Simulation summary

formula & symmetry & theory & bulk modulus [GPa] \\
\hline
Al3 In1 N6 Sc2 & Pm, No. 6 & DFT (PBEsol) & 223 \\